Simulation summary

Compound; Space group; Functional; Result
monoclinic MnCo₅Pt₆; P2/m, no. 10; DFT-r2SCAN; Mn atomic magnetic moment μ(Mn) 3.89 μB
tetragonal BaVNiP₂; I4̄m2, no. 119; DFT-r2SCAN; "V atomic magnetic moment μ(V) 1.18 μB; Ni atomic magnetic moment μ(Ni) -0.22 μB; P atomic magnetic moment μ(P) -0.07 μB"
tetragonal La₂Fe₂In; P4/mbm, no. 127; DFT-r2SCAN; "La atomic magnetic moment μ(La) -0.24 μB; Fe atomic magnetic moment μ(Fe) 2.57 μB; In atomic magnetic moment μ(In) -0.07 μB"
orthorhombic YFe₆Co₆; Immm, no. 71; DFT-r2SCAN; Y atomic magnetic moment μ(Y) -0.29 μB
rhombohedral Rb₃CrCl₆; R3̄c, no. 167; r²SCAN+U+rVV10; Cr atomic magnetic moment μ(Cr) 2.76 μB
trigonal CaAgMnCl₆; P3̄1c, no. 163; r²SCAN+U; "Ag atomic magnetic moment μ(Ag) -0.20 μB; Mn atomic magnetic moment μ(Mn) 4.18 μB; Cl atomic magnetic moment μ(Cl) -0.04 μB"
monoclinic K₂VH₂F₈; P2₁/c, no. 14; r²SCAN+U; V atomic magnetic moment μ(V) 0.78 μB
rhombohedral RbPu₃I₈; R3̄m, no. 166; r²SCAN+rVV10; Pu atomic magnetic moment μ(Pu) 5.43 μB